Simulation summary

compound	system	theory	remark	result
OH-terminated SiO2(101) (α-cristobalite, single silanols, 4.9 OH nm⁻²)	etch step (*O)3SiBr + H2O(g) → (*O)3Si(OH) + HBr(g) (H2O replacing Br), 1.63 nm² surface cell	rev-vdW-DF2//r2SCAN+rVV10	not checked against measurements	E_ads = E(surface + reactant) − E(surface) − E(reactant) -0.59 eV; reaction energy from separated reactants to separated products -0.23 eV; reaction energy before product desorption (relative to isolated reactants) -0.60 eV; energy required to desorb the volatile reaction product 0.37 eV
clean stepped Si(001)-2×1 with rebonded SB steps	reaction Si2H6(g) → Si2H5* + H* (dissociative adsorption) at the two atoms of the upper terrace's last dimer (bare Si and bare Si), 4.73 nm² surface cell	rev-vdW-DF2//r2SCAN+rVV10	not checked against measurements; the steps were kept buckled, though a level form with spins is lower in some methods	adsorption energy before reaction, E(adsorbed) − E(separated) -0.60 eV; reaction energy ΔE, separated reactants → product -2.15 eV